Compound	Symmetry	System	Method	Remark	Fermi contact term for ⁶⁹Ga [MHz]	Anisotropic part (A∥ − a_iso)/2 of the ⁶⁹Ga hyperfine interaction [MHz]
wurtzite GaN	P63mc	Mn on Ga's site next to O on N's site, charge 0, spin 5/2, about Cs symmetry, nucleus: Ga with 4 N at 1.91 to 1.96 Å, 3.16 Å from the atom with the most spin, mean of 2 alike	DD-PBE0 on HSE06 geometries	the isotropic part lacks core polarization	7.91	0.63